First-principles data

With DFT-PBEsol, we obtain for Al2 Ga3 Lu1 [P-3m1, No. 164] a bulk modulus B0 of 79 GPa.

With PET-OMat-S (machine-learned potential), we obtain for O1 V1 Zr3 [Pm-3m, No. 221] a volume of 18.0 A^3/atom.

With DFT-r2SCAN, we obtain for Ga4NAs2Bi [I-42m] a formation enthalpy of -0.23 eV per atom.

Calculations on Sn2NbS3Se3 [P3m1] (at 2 GPa) with rVV10 yield a min. optical phonon freq. at Γ (imag. as negative) of 26.46 cm-1.